crystal  system  functional  result
phenol adsorbed on Ru(0001), with a quarter layer of O in hcp hollows (2×2)  coverage 0.99 per nm², intact  r²SCAN+rVV10  net Bader charge of the adsorbate -0.07 e; ΔΦ$_{ads}$ -0.99 eV
Mo(110) with adsorbed cyclo-CCCHCHCHCH  -  rev-vdW-DF2  net Bader charge of the adsorbate -1.06 e; ΔΦ$_{ads}$ at an area of 1.12 nm² per adsorbate -0.58 eV; highest adsorbate normal-mode frequency (harmonic approximation) 3096 cm-1